Simulation summary

We ran PBEsol at r²SCAN's lattice on Ga-site Al (AlGa) in monoclinic InGaZnO4 [P2/m, No. 10] (Ga and Zn ordered in rows, charge 0, Cs symmetry, local vibrational mode: the only one, mainly a stretch of O-Al) (remark: its lab check passed, but had no case like this; may lie within the host's longitudinal optical band) and found that its harmonic wavenumber ν̃ is 687 1/cm.

When polar orthorhombic (Pca21) ZrO2 with Y on 6.25% of the cation sites and compensating vacancies on 1.56% of the O sites (ε_biax = -3%, (001) film, one Zr30Y2O63 SQS, monodomain, axes: 1 long, 3 along P (P = 0 in fluorite)) is calculated with DFT-LDA (remark: not checked against measurements), the elastic stiffness C11 is 445 GPa, the elastic stiffness C22 is 380 GPa, the elastic stiffness C33 is 426 GPa, the elastic stiffness C23 is 161 GPa, the elastic stiffness C13 is 163 GPa and the elastic stiffness C12 is 232 GPa.

When the removal of one surface atom as CuBr(g) on bare Cu(100) following bromine adsorption, 15.8 × 10¹⁴ cm⁻² Br added (1.01 nm² supercell) is calculated with r²SCAN+rVV10 (remark: not checked against measurements; a rebuilt layer, which a real surface needn't reach; an upper bound), the minimum removal energy over the sites sampled, any ligands coming from the surface is 2.88 eV.

When the reaction Al-O-H* + HfCl4 → Al-O-HfCl3* + HCl (next cycle's ligand exchange; following O-H* + AlMe3 → O-AlMe2* + CH4 and then O-AlMe2* + H2O → O-AlMe(OH)* + CH4 and then O-AlMe(OH)* + H2O → O-Al(OH)2* + CH4; the grafted Al is bonded to one O and one OH of the surface) on α-cristobalite SiO2(101) with 4.9 single silanols per nm² (1.63 nm² cell) is calculated with r²SCAN+rVV10, the Hf-O internuclear distance across the new bond in the optimized product structure is 1.89 angstrom.

When the (100) surface of body-centered cubic tungsten with 8.1 fluorine atoms per square nanometer randomly deposited and then annealed (mean value from 2 model surfaces, 161 Å² per periodic surface cell) is calculated with r2SCAN meta-GGA (remark: the bare face reconstructs in this cell), the mean W-F bond length between added atoms and substrate is 2.01 angstrom.

When a neutral As atom on Si's site in clean Si(001)-(2×1) whose top two atomic layers are Ge (2.36 nm² supercell) is calculated with r²SCAN+rVV10 (remark: this method missed its lab check; the reference has a trapped carrier, so it depends on that one's depth), the segregation energy to the 3rd atomic layer from the 9th, between the dimer rows (negative = energetically favored) is -0.20 eV, the ΔE(9→3) under a dimer row, negative when favorable is -0.49 eV, the energy change on moving the atom from the ninth to the fourth layer, between dimer rows is -0.19 eV, the E(layer 4, under a dimer row) − E(layer 9) is -0.32 eV and the sixth-layer segregation energy, referenced to the ninth layer, negative if favourable is -0.15 eV.

We ran DFT (PBEsol) on an ordered alloy with Ga on 1 of 2 Al sites in AlN [P63mc] (wurtzite structure, neutral AlGaN2 cell of symmetry P3m1, Ga fills whole (0001) planes, in shear on (10-10) along [-12-10], other stresses relaxed) and found that its shear force per unit deformed area at 21% shear strain is 17.7 GPa, its shear force per unit deformed area at 24.5% shear strain is 18.3 GPa and its shear force per unit deformed area at 28% shear strain is 17.9 GPa.

We ran PBEsol ΔSCF on r²SCAN+rVV10 geometries on a surface O atom (bonded to 3 In, and to Hf of the adsorbate; 0.1 Å above the adsorbate-free surface's top heavy atom) beside the adsorbed product of the step HfCl4 → HfCl3* + Cl* on In2O3(111) (bixbyite, clean surface) (coverage = 0.56/nm2) (remark: its lab check passed, but had no case like this; the product may have lower forms) and found that its O 1s core ionization energy (relative to the vacuum level of the surface with no adsorbate, calibrated using one experimental peak) is 534.96 eV and its ΔBE(O 1s) vs. the substrate peak is -0.15 eV.

We ran rev-vdW-DF2//r²SCAN+rVV10 on SiH2(NHtBu)2 adsorbed on β-Si3N4(0001) with 6.0 OH and 6.0 NH per nm² (molecular adsorbate, areal density 0.67 nm⁻²) (remark: not checked against measurements; the surface is metastable, as it has a lower form) and found that its electronic adsorption energy ΔE_ads, exothermic negative is -0.82 eV.

We ran rev-vdW-DF2 on CH3N(CH2)CH2CH(CH3)O adsorbed on Ni(111) (remark: this method missed its lab check) and found that its formation energy w.r.t. CH4(g) + NH3(g) + H2O(g) + H2(g) is 3.69 eV.

We ran RPBE//rev-vdW-DF2 on the reaction O2* → 2 O* on Ru(0001) precovered with 1.3 chd per nm² (1.59 nm² cell, chd: 1,3-cyclohexadiene) (remark: the search may have missed a lower arrangement of the layer; any barrier to entering the layer is left out; the saddle is mainly another motion than the bond's breaking) and found that its transition-state energy relative to the gas-phase reactant is -1.49 eV.

We ran r²SCAN + one-dimensional multiphonon theory with HSE06 coupling on the Ga–vacancy pair (GaSi–VSi) in diamond cubic Si [Fd-3m, No. 227] (spin magnetic moments of 0 and 1 μB in charge states +1 and 0, respectively) (remark: the carrier changes its orbital on the way; such values missed their lab check badly, and real capture can be far faster) and found that its σp (direct multiphonon, 300 K, q = 0) is 2.1e-14 cm².

When N-doped amorphous In-Ga-O (one N_O, In:Ga = 2:1) (site: O, original coordination: 4 In (2.12, 2.15, 2.24, 2.26 Å)) is calculated with HSE06 (relaxed in HSE06) (remark: a learned potential made the glass; not checked against measurements, and a related check on crystals missed; the RPA puts such levels lower in energy; one site in one model), the (+1/-1) defect level below the bottom of the conduction band is 0.39 eV.

We ran B2GP-PLYP-D3(BJ)//ωB97X-D3(BJ) on the gas-phase ion-pair formation e⁻ + Ta(OMe)2 → Ta(OMe)⁺ + OCH3⁻ + e⁻ (remark: not checked against measurements; a ground state's spin is unsure) and found that its thermochemical threshold at 0 K is 10.61 eV.

We ran ωB97M-V//ωB97X-D3(BJ) on the gas-phase dissociative ionization e⁻ + Hf(vinyl)(OMe)3 → Hf(vinyl)(OMe)2⁺ + OCH3 + 2 e⁻ (remark: not checked against measurements) and found that its thermochemical threshold at 0 K is 10.97 eV.

When Cd-site Cu (CuCd) in wurtzite CdSe [P63mc, No. 186] (atoms exchanged with reservoirs of the pure elements) is calculated with r²SCAN+rVV10 with HSE06 band edges + a polaron self-interaction correction (remark: not checked against measurements), the formation energy for EF in the middle of the band gap is 1.57 eV and the defect charge state q (EF at midgap) is 0.00 e.